Computed values

Compound  Symmetry  System  Theory  Result
BaPbZr2O6  P4/mmm  -  r2SCAN  mean electron effective mass 0.89 electron masses
strontium calcium fluoride SrCa2F6  I4/mmm  -1.5% uniaxial strain along [100]  r2SCAN  computed smallest direct gap 7.916 eV
MgP2SnS6  -  sheet, -1.6% biaxial strain in its plane  GLLB-SC  mean electron effective mass 0.65 electron masses
magnesium cadmium oxide MgCd2O3  Cmc2_1  on the lattice of MgZn2O3  PBE  mean distance to the nearest neighbour 1.979 Å; mean distance from the Cd site to its 4 nearest neighbours 2.170 Å